| formula | space group | theory | volume per atom [Å^3/atom] |
|---|---|---|---|
| Zr$_2$Ba$_2$O$_5$ | P4/mmm | r2SCAN | 16.3 |